Computed values

When ZrAl₈C₇ in R3̄m (600 K) is calculated with r2SCAN, the κ-weighted median phonon group velocity for transport along the most conductive direction is 3.1 km/s and the median relaxation time of heat-carrying phonons along the highest-κ direction is 2.4 ps.
When LaGaOSe₂ in Pca2₁ (600 K) is calculated with r2SCAN, the median group velocity of heat-carrying phonons along the direction of lowest thermal conductivity is 1.5 km/s and the median heat-carrier lifetime in the least thermally conductive direction is 13 ps.
We ran r2SCAN+rVV10 on gallium oxychloride in Pmmn (300 K) and found that its median group velocity of heat-carrying phonons along the direction of lowest thermal conductivity is 1.7 km/s and its median heat-carrier lifetime in the least thermally conductive direction is 86 ps.
When titanium dibromide in P3̄m1 (300 K) is calculated with r2SCAN+U+rVV10, the κ-weighted median phonon group velocity for transport along the most conductive direction is 1.6 km/s and the median relaxation time of heat-carrying phonons along the highest-κ direction is 12 ps.
We ran r2SCAN+U on Cu2NiGeO4 in P2/m (at 600 K) and found that its κ-weighted median phonon group velocity for transport along the most conductive direction is 4.2 km/s and its median relaxation time of heat-carrying phonons along the highest-κ direction is 20 ps.
We ran r2SCAN+rVV10 on BaAu₂SiS₄ in I222 (600 K) and found that its median group velocity of heat-carrying phonons along the direction of lowest thermal conductivity is 0.93 km/s and its median heat-carrier lifetime in the least thermally conductive direction is 7.2 ps.
We ran r2SCAN+rVV10 on Ca₂P₂Se₆ in R3̄ (300 K) and found that its median group velocity of heat-carrying phonons along the direction of lowest thermal conductivity is 1.2 km/s and its median heat-carrier lifetime in the least thermally conductive direction is 33 ps.
We ran r2SCAN+rVV10 on manganese bismuth selenide in C2/m (300 K) and found that its κ-weighted median phonon group velocity for transport along the most conductive direction is 1.1 km/s and its median relaxation time of heat-carrying phonons along the highest-κ direction is 6.9 ps.